We ran LDA on HfSnGe2O8 (space group Cmm2) and found that its calculated band gap is 2.00 eV.